Simulation summary

r2SCAN+rVV10 predicts that the reaction Cl* + H* → HCl(g) (recombinative desorption) at facing atoms of two dimer rows (Ge-Cl and Ge-H) on (001)-(2×1) surface of Si, clean away from the reaction site (in-plane supercell area 2.36 nm²) has a Cl-H distance at the transition state (a bond that the reaction forms) of 1.52 Å, a Ge-H distance at the transition state (a bond that the reaction breaks) of 1.92 Å, a Ge-Cl distance at the transition state (a bond that the reaction breaks) of 2.66 Å and a lower bound on the transition state's imaginary frequency of 418 cm-1. PBE0-D3(BJ)//ωB97X-D3(BJ) gives the gas-phase protolysis Pt(CH3)3Cp + HCOOH → Pt(HCOO)(CH3)2Cp + CH4 (remark: the same calculation in ωB97M-V missed its lab check on activation energies) an activation enthalpy at 298 K (from separated reactants, singlet path) of 111.6 kJ/mol. rev-vdW-DF2//r2SCAN+rVV10 gives 1,2,4-triazole adsorbed on bare Mo(110) slab (in-plane cell area 1.12 nm²) (remark: this method missed its lab check on desorption) a molecular adsorption energy (negative if bound) of -2.12 eV. HSE06-D3(BJ)//r2SCAN+rVV10 gives the reaction O-WF5* + H2O → O-WF4(OH)* + HF (co-reactant's ligand exchange; following O-H* + WF6 → O-WF5* + HF; the grafted W is bonded to one O of the surface) on α-cristobalite SiO2(101) with 4.9 Q3 silanols (single Si-OH) per nm² (in-plane supercell area 1.63 nm²) (remark: r2SCAN+rVV10 missed its lab check on barriers) an activation barrier (from the adsorbed state) of 0.93 eV, a transition-state energy (relative to the separated reactants) of 0.20 eV, a reverse barrier (from the adsorbed products) of 0.00 eV and an overall barrier (largest rise from any state to a later one, desorption included) of 0.93 eV. PBE0-D3(BJ) gives gaseous AlH2(SiH3) a Al-H distance (centre to ligand) of 1.588 Å, a Al-Si distance (centre to ligand) of 2.456 Å, an intrinsic atomic orbital charge on the central Al of 0.59 e and a Bader charge on the central Al of 2.12 e. harmonic transition-state theory on rev-vdW-DF2 predicts that the reaction SiH3Br* → SiH3* + Br* on Si-terminated Mo5Si3(110) (remark: this method missed its lab check on barriers; the barrier may be too low, as DFT didn't follow the whole path; it probably has a faster way to split) has a log10 of the forward rate constant in s⁻¹ (200 °C) of 6.8, a log10 of the forward rate constant in s⁻¹ (300 °C) of 7.8, a log10 of the forward rate constant in s⁻¹ (400 °C) of 8.5, a log10 of the backward rate constant in s⁻¹ (300 °C, per site at unit coverages) of -0.9 and a log10 of the reaction probability per collision from the gas (300 °C) of 0.0. BEEF-vdW on rescaled rev-vdW-DF2 geometries gives In in place of one Si atom 1.4 Å below the Si-terminated MnP-type RhSi(011) surface (axes b < a < c, In relaxes off the site) (remark: the same calculation in rev-vdW-DF2 missed its lab check on pure metals) a substitution energy (In taken from gaseous InH3 minus 3/2 H2, Si returned to solid Si) of -0.50 eV and a segregation energy (from the like site 4.2 Å deep, negative if this site is favored) of -0.59 eV. r2SCAN molecular dynamics predicts that one impact of a neutral 25 eV He atom on single-layer MoS2 (incident along the normal, aimed at a point 0.1 Å from the highest Mo atom, on a line that passes 1.77 Å from S at the top and 1.80 Å from S at the top, slab at 0 K) (remark: not checked against measurements; one trajectory, not a mean) has a kinetic energy of the reflected He of 21.33 eV, a share of its energy that the reflected He keeps of 85.3 %, an exit angle of the reflected He (from the normal) of 2 degrees and a scattering angle of the reflected He (from its incident direction) of 178 degrees. HSE06 on r2SCAN geometries gives an O atom (bonded to 2 In and 1 Zn; to 3 In without the defect; 2.59 Å from the defect) at an O vacancy holding one H (charge +1; as H on metal; the missing O was bonded to 1 In and 2 Zn; nearest metals In at 1.9 Å, Zn at 2.2 Å, Zn at 2.3 Å, Zn at 3.3 Å and In at 4.1 Å) in low-density amorphous InGaZnO4 (5.24 g/cm³) (remark: such values missed their lab check; a learned potential made the glass; includes a lasting rearrangement of the glass) a quadrupole coupling C_Q of ¹⁷O of 6.42 MHz. RPBE predicts that Pt/β-Mo2N(001) (single adatom, clean surface) (remark: the same calculation in r2SCAN+rVV10 missed its lab check on barriers) has a hopping diffusion barrier in the easiest direction of 1.591 eV and a hopping diffusion barrier in the second easiest direction of 1.603 eV. ωB97M-V/C-PCM//B3LYP-D4 predicts that the aqueous Si(SiH3)2(OH)-SiH3 + H2O reaction assisted by H3PO4 (Si–Si cleavage in a cluster model of silicon) (direct reaction in 1 M etchant without forming an adduct, 3 extra explicit solvent waters) (remark: this method missed its lab check; a structure keeps a stray imaginary mode) has a Gibbs energy of the reactant complex relative to the separated reactants (25 °C) of 17.1 kJ/mol. scalar-relativistic r2SCAN gives the As–La pair (neutral atoms, isolated) (spin-polarized (unrestricted), lowest state found) a net number of unpaired spins (0.7 Å apart) of 4, a net number of unpaired spins (0.8 Å apart) of 2, a net number of unpaired spins (0.9 Å apart) of 2, a net number of unpaired spins (1 Å apart) of 2, a net number of unpaired spins (1.1 Å apart) of 2 and a net number of unpaired spins (1.2 Å apart) of 2. PBE0-D3(BJ)/SMD//B3LYP-D4 gives hydrolytic Si–N scission by liquid H2O in a Si(OH)3-NHSiF3 cluster representing silicon nitride (associative route in pure H₂O, 3 explicit waters in addition to the reactants) (remark: this method missed its lab check) a Gibbs energy of the reactant complex relative to the separated reactants (25 °C) of 5.2 kJ/mol, a Gibbs energy of the intermediate relative to the separated reactants (adduct, 25 °C) of 76.2 kJ/mol, a Gibbs energy of the second transition state relative to the separated reactants (Si-N breaks and H transfer, 25 °C) of 80.2 kJ/mol and a Gibbs energy of the product complex relative to the separated reactants (25 °C) of -17.9 kJ/mol. ωB97X-D3(BJ) predicts that gaseous Ta(NH2)4⁺ (singlet, cation of: tetraamidotantalum) has a zero-point energy of 2.743 eV. rev-vdW-DF2 gives the reaction Ti(CH3)2Cp2* → Ti(CH3)2(Cp)* + (Cp)* on Si-terminated C54-TiSi2(111) (remark: a much lower path may exist; DFT didn't follow the whole path) a Ti-C distance in the transition state (breaking bond) of 2.98 Å, a magnitude of the transition state's imaginary frequency (rigid slab) of 59 cm-1, a net Bader charge on the adsorbate in the transition state of -0.21 e and a zero-point correction to the forward barrier of -0.11 eV. r2SCAN gives one additional C atom incorporated in an amorphous TiSi matrix (multi-cell average, minimum-energy site) (remark: a learned potential made the glass) a distance from C to the nearest host atom of 1.87 Å and a coordination number of C of 6. ωB97M-V//ωB97X-D3(BJ) gives the gas-phase dissociation ZnMe(NEt2)⁺ → Zn(NEt2) + CH3⁺ (remark: not checked against measurements) a dissociation energy at 0 K of 5.87 eV. HISS predicts that silicon substituting for zirconium in monoclinic zirconia (P21/c, No. 14) (μ_tot(q = 0) = 0 μB, μ_tot(q = -1) = 1 μB, q = -1 in a metastable atomic configuration) (remark: such values missed their lab check) has a relaxation energy (charge 0, from the geometry of charge -1) of 0.99 eV, a Huang Rhys factor (charge 0, from the geometry of charge -1) of 21, an effective phonon energy (charge 0, along the 0/-1 configuration coordinate) of 39 meV and an effective phonon energy (charge -1, along the 0/-1 configuration coordinate) of 38 meV. LDA predicts that wurtzite-type GaN with scandium substituted on 29.2% of the cation sites (cell relaxed to zero stress, single Ga34Sc14N48 SQS, all units switched together via the layered hexagonal phase) (remark: the same calculation in r2SCAN+rVV10 missed its lab check; real films switch at far lower fields) has an intrinsic coercive field from the path's steepest slope (forward) of 21.4 MV/cm and an intrinsic coercive field from the path's steepest slope (backward) of 21.4 MV/cm. r2SCAN+rVV10//rev-vdW-DF2 gives CH3 on EtCp-precovered Ru(0001) (1.3 EtCp/nm²) (slab cell with a surface area of 1.59 nm²) (remark: the same calculation in rev-vdW-DF2 missed its lab check on clean surfaces; the clean surface's cell may differ in width) a change in adsorption energy from the clean surface (positive if weaker) of 0.18 eV. r2SCAN gives the exchange of a host Si atom with a neighboring Si vacancy in zirconium disilicide (ZrSi2) (Cmcm, No. 63) (2.6 Å hop between symmetry-equivalent Si sites (Wyckoff 4c, shortest bond Si–Si 2.60 Å), jump vector (-0.5, 0, -0.5) in fractional coordinates) (remark: not checked against measurements) an energy barrier of 0.90 eV. ωB97X-D3(BJ) gives gaseous SiH2FI⁻ (doublet, anion of: fluoroiodosilane) a Hirshfeld spin population on the F atom of 0.08 and a Hirshfeld spin population on the I atom of 0.22. PBE0-D3(BJ)//ωB97X-D3(BJ) gives dissociative attachment of a free electron to an isolated SiF molecule producing Si and F⁻ (remark: not checked against measurements) a thermochemical threshold energy at 0 K of 2.72 eV. r2SCAN+rVV10 gives the reaction Si3H8(g) → Si2H5* + SiH3* (dissociative adsorption; the two halves go to facing atoms of two dimer rows) at whichever two nearby dimer atoms give the lowest path (bare Ge and bare Ge) on clean Ge(001)-2x1 (in-plane supercell area 2.56 nm²) a zero-point correction to the activation barrier (from the adsorbed state) of 0.02 eV, a zero-point correction to the transition-state energy (relative to the separated reactants) of 0.02 eV, a zero-point correction to the adsorption energy before reaction of 0.00 eV and a zero-point correction to the reaction energy (from the separated reactants to the product) of 0.04 eV.